Q: What does r2SCAN with semicore states give for a Ga atom (bonded to 5 O at 1.89 to 2.04 Å) in melt-quenched amorphous InGaZnO4 (quench rate 3 K/ps) (defect-free, quenched sample 3) (remark: such values missed their lab check; a learned potential made the glass; the sign means little, as η is near 1)?
A: The ⁷¹Ga QCC (C_Q) is -8.8 MHz.